According to PET-OMat-S (machine-learned potential), MgPb₄Se₂Te₃ (space group I4mm) has a mean atomic volume of 31.8 A^3/atom.